Computed values

With r²SCAN, we obtain for MgCN<sub>2</sub> (magnesium carbodiimide) (Pnma) a formation energy of -0.75 eV per atom. When MgCN2 (R-3m) is measured, the formation enthalpy is -60.3 kcal/mol (298 K). With MS0, we obtain for HfSnS4 (P-3m1) (remark: doubtful: it includes the strain energy of another functional's geometry) a formation energy of -1.04 eV per atom. Calculations on BeLi2SiTe4 (I-4) with PET-OMat-S (machine-learned potential) yield a formation energy of -0.52 eV per atom. Calculations on NbZrCN (Pmm2) with r2SCAN+D3(BJ)-ATM+SOC yield a formation energy of -1.23 eV per atom. Calculations on Hf<sub>3</sub>TiTa<sub>4</sub>Ge<sub>4</sub> (I4mm) with PET-OMAD-S (machine-learned potential) yield a formation energy of -0.57 eV per atom. With PET-MAD-S 1.6 (machine-learned potential), we obtain for YAgF4 (P4/mmm) a formation energy of -3.37 eV per atom. With MS2, we obtain for LaYInZn (F-43m) a formation energy of -0.44 eV per atom. With r²SCAN, we obtain for ScTi<sub>2</sub>Ga<sub>4</sub> (I4/mmm) a formation energy of -0.58 eV per atom. With PBEsol+D3(BJ), we obtain for AuIn (P-1) a formation energy of -0.17 eV per atom. Experimentally, AuIn (phase not stated) has a formation enthalpy of -10.8 kcal/mol, or -0.234 eV/atom (298.15 K). Calculations on Pd<sub>3</sub>Se<sub>2</sub> (R32) with MACE-MPA-0 (machine-learned potential) yield a formation energy of -0.25 eV per atom. With MS2, we obtain for BaCuAl2 (R-3m) (remark: doubtful: it includes the strain energy of another functional's geometry) a formation energy of -0.20 eV per atom. With SCAN, we obtain for Ir<sub>7</sub>In (Fm-3m) a formation energy of 0.07 eV per atom. With PBEsol, we obtain for Co<sub>2</sub>MnIn (Fm-3m) a formation energy of 0.08 eV per atom. Calculations on SrPtO<sub>3</sub> (Imma) with r²SCAN yield a formation energy of -1.65 eV per atom. With HSE06, we obtain for PtAg<sub>5</sub> (P-6m2) (remark: doubtful: it includes the strain energy of another functional's geometry) a formation energy of -0.02 eV per atom. With PBEsol, we obtain for Li2PbGeSe3S (Cm) a formation energy of -0.75 eV per atom.